Calculated properties

Hf2Co2Pd (P4/mbm) by r²SCAN => intraband plasma frequency 2.62 eV, rms electron group velocity at E_F 2.70 ×10⁵ m/s, λ × ρ_0 20.8 ×10⁻¹⁶ Ω m², ħω_p,min 2.44 eV, ħω_p (max) 2.71 eV, resistivity × MFP along the best axis 19.8 ×10⁻¹⁶ Ω m²
Pd5AlTe (P4/mmm) by r²SCAN => interband ε_2 at 3 eV 10, interband ε_2 at 5 eV 5.8
Na6CaO4 (P6_3mc) by r²SCAN => effective hole mass parallel to the ab plane 17 m_0, c-axis hole effective mass 8.3 m_0
CaPbTeO6 (P312) by r²SCAN with spin–orbit coupling => spin-orbit-induced spin splitting in the valence band 15 meV, conduction-band spin splitting 0.00 meV
GaS2BrO8 (C2/m) by HSE => calculated E_gap 4.0 eV
Ba2CeNpS6 (P2_1/c) by r²SCAN+rVV10 => site-projected magnetic moment of Ce 0.05 μ_B, site-projected magnetic moment of Np 2.88 μ_B
HfTi2V (P4/mmm) by r²SCAN => V_zz at the Hf nucleus -8.25 ×10²¹ V/m², quadrupole asymmetry parameter for hafnium 0.00, magnitude of C_Q(Hf) 672 MHz, highest nuclear quadrupole resonance frequency of hafnium 144 MHz, V_zz at the Ti nucleus 1.00 ×10²¹ V/m², quadrupole asymmetry parameter for titanium 0.00
CoPdAs6 (C2/m) by r²SCAN => occupation n_3d per Co atom 7.9, centre of gravity of the occupied Co 3d states with respect to the Fermi energy -2.53 eV, occupation n_4d per Pd atom 9.0, centre of gravity of the occupied Pd 4d states with respect to the Fermi energy -4.63 eV, occupation n_4s per As atom 1.7, centre of gravity of the occupied As 4s states with respect to the Fermi energy -11.62 eV
Mg2Ir2PdZn5 (P4/mbm) by r²SCAN => volume-normalized absorption cross section of a small nanosphere in water (400–700 nm) 22 μm²/μm³, volume-normalized absorption cross section of a small nanosphere in water (700–1350 nm) 5.5 μm²/μm³
MgFe6P4 (P-6m2) by r²SCAN => mass density 6.08 g cm⁻³
Rh2AuSn (Fm-3m) by r²SCAN => occupation n_5p per Sn atom 2.6, centre of gravity of the occupied Sn 5p states with respect to the Fermi energy -4.18 eV
MgNiSn2 (Cmcm) by r²SCAN => interband ε_2 at 3 eV 19, interband ε_2 at 5 eV 7.2
TlNdP4O12 (P2_1/c) by r²SCAN => average Bader volume per Tl atom 32.2 Å3, average Bader volume per Nd atom 15.9 Å3, average Bader volume per P atom 2.9 Å3, average Bader volume per O atom 15.8 Å3
C7H13NO2S2 (P2_1) by r²SCAN+rVV10 => occupation n_2p per N atom 3.3, occupied N 2p band center relative to the valence band maximum -4.74 eV, occupation n_3p per S atom 4.0, occupied S 3p band center relative to the valence band maximum -2.19 eV
Ca2Cu3Si (P6_3/mmc) by r²SCAN => interband ε_2 at 0.5 eV 32, interband ε_2 at 0.75 eV 29, interband ε_2 at 1 eV 51, interband ε_2 at 1.25 eV 24, interband ε_2 at 1.5 eV 25, interband ε_2 at 2 eV 13
Ti2PtGe2 (C2/m) by r²SCAN => average QTAIM charge of Ti 1.38 e, average QTAIM charge of Pt -1.55 e, average QTAIM charge of Ge -0.61 e